- bare TiN(100), reaction [C2H3O2]* + Ru(EtCp)(NC4H4) → EtCp* + [C2H3O2]Ru(NC4H4)* (Ru(EtCp)(NC4H4) = (ethylcyclopentadienyl)(pyrrolyl)ruthenium) at a full inhibitor layer of acetic acid (bound by AcOH → C2H3O2* + ½ H2; 5.6 per nm²), 1.78 nm² cell: rev-vdW-DF2//r²SCAN+rVV10 (remark: not checked against measurements; from a constrained structure, not a true saddle; its electronic state is in doubt) activation barrier relative to the adsorbed state 5.37 eV
- β-Si3N4(0001) with 6.0 Si-H and 6.0 NH per nm², reaction Si-H* + HfCp(NMe2)3 → Si-NMe2* + HfH(C5H5)(NMe2)2 (HfCp(NMe2)3 = (cyclopentadienyl)tris(dimethylamido)hafnium), 1.50 nm² cell: r²SCAN+rVV10 (remark: this method missed its lab check on barriers) activation barrier relative to the adsorbed state 1.67 eV, ETS − E(separated reactants) 0.90 eV
- amorphous HfO2 film surface with an areal OH density of 6.7/nm², reaction O-H* + GaCl3 → O-GaCl2* + HCl, A = 1.19 nm² per cell: optB88-vdW//r²SCAN+rVV10 (remark: r2SCAN+rVV10 missed its lab check on barriers; a lower path may exist; includes a surface proton's move; one patch of a glass that a learned potential made; the products lie above the transition state; the saddle covers only an earlier part of the step) activation barrier relative to the adsorbed state 1.10 eV
- Ru(0001) slab carrying a complete H adlayer in the fcc hollows, reaction Hf(NMe2)4 → C8H23HfN4* + H* (by C-H scission; Hf(NMe2)4 = tetrakis(dimethylamido)hafnium), A = 1.01 nm² per cell: optB88-vdW//r²SCAN+rVV10 (remark: r2SCAN+rVV10 missed its lab check on barriers; from a constrained structure, not a true saddle) activation barrier relative to the adsorbed state 1.19 eV, ETS − E(separated reactants) 0.00 eV
- bare W(110), reaction SiMe2(tBu)(NMe2) → C8H20NSi* + H* (by C-H scission; SiMe2(tBu)(NMe2) = (tert-butyl)(dimethylamino)dimethylsilane), 1.13 nm² cell: optB88-vdW//r²SCAN+rVV10 (remark: r2SCAN+rVV10 missed its lab check on barriers) activation barrier relative to the adsorbed state 0.44 eV, ETS − E(separated reactants) -0.55 eV
- bare Cu(111), reaction C3H7O* + H2O → iPrOH + OH* at a full inhibitor layer of isopropanol (bound by iPrOH → C3H7O* + ½ H2; 3.4 per nm²), 1.48 nm² cell: RPBE//r²SCAN+rVV10 (remark: r2SCAN+rVV10 missed its lab check on layers' densities and losses) activation barrier relative to the adsorbed state -0.03 eV, ETS − E(separated reactants) 0.14 eV, energy change of reaction from isolated reactants to adsorbed products 0.11 eV, ΔE, separated reactants → separated products -0.37 eV, byproduct desorption energy, E_des -0.48 eV
- methylated a-SiO2 (SiOCH model) with 2.8 Si-CH3 and 1.4 OH per nm², reaction Ru(acac)2(CO)2 → Ru(acac)2(CO)* + CO (Ru(acac)2(CO)2 = bis(acetylacetonato)dicarbonylruthenium) at a full inhibitor layer of acetic acid (bound by AcOH + OH* → C2H3O2* + H2O; 0.7 per nm²), A = 1.45 nm² per cell: optB88-vdW//r²SCAN+rVV10 (remark: not checked against measurements; crowded by its periodic images; one patch of a glass that a learned potential made; the slab may have a lower form) activation barrier relative to the adsorbed state 2.18 eV
- bare cubic TaN(100), distorted, reaction Ru(dmbd)(CO)3 → Ru(dmbd)(CO)2* + CO* (Ru(dmbd)(CO)3 = tricarbonyl(2,3-dimethylbutadiene)ruthenium), 1.54 nm² cell: optB88-vdW//r²SCAN+rVV10 (remark: r2SCAN+rVV10 missed its lab check on barriers; a lower path may exist; a structure isn't fully relaxed; an unconfirmed saddle; includes a rearrangement of the surface; its electronic state is in doubt; the adsorbed molecule has a nearly broken bond; the ideal slab's distortion is peculiar to this cell) activation barrier relative to the adsorbed state 0.86 eV